BaMnS3 (C2/c)
functional: DFT-r2SCAN
quadrupole coupling size (Mn): 10.8 MHz
highest NQR line (Mn): 3.00 MHz

orthorhombic C$_5$H$_{10}$ClNO (P2$_1$2$_1$2$_1$, No. 19)
functional: r2SCAN+rVV10
quadrupole coupling size (N): 2.84 MHz
highest NQR line (N): 2.17 MHz
field gradient Vzz (Cl): 6.16 ×10²¹ V/m²
field gradient's asymmetry (Cl): 0.07
quadrupole coupling size (Cl): 12.2 MHz
highest NQR line (Cl): 6.09 MHz

CoSO4 (I-4)
functional: r2SCAN+U
quadrupole coupling size (S): 0.603 MHz
highest NQR line (S): 0.301 MHz
field gradient Vzz (O): 14.0 ×10²¹ V/m²
field gradient's asymmetry (O): 0.20
quadrupole coupling size (O): 8.66 MHz
highest NQR line (O): 2.58 MHz

TiRh5Zn2 (I4/mmm)
functional: DFT-r2SCAN
quadrupole coupling size (Zn): 2.48 MHz
highest NQR line (Zn): 0.743 MHz

Hf3Zr3MnSn2 (P-62m)
functional: DFT-r2SCAN
quadrupole coupling size (Zr): 8.10 MHz
highest NQR line (Zr): 2.24 MHz
field gradient Vzz (Mn): 4.92 ×10²¹ V/m²
field gradient's asymmetry (Mn): 0.00
quadrupole coupling size (Mn): 39.2 MHz
highest NQR line (Mn): 11.8 MHz

hexagonal AlPt$_2$La (P6$_3$/mmc, No. 194)
functional: DFT-r2SCAN
quadrupole coupling size (Al): 11.0 MHz
highest NQR line (Al): 3.29 MHz

orthorhombic In$_2$PdLa (Cmcm, No. 63)
functional: DFT-r2SCAN
quadrupole coupling size (In): 149 MHz
highest NQR line (In): 24.9 MHz

monoclinic Ti$_2$NiO$_5$ (C2/c, No. 15)
functional: r2SCAN+U
quadrupole coupling size (Ti): 9.99 MHz
highest NQR line (Ti): 2.04 MHz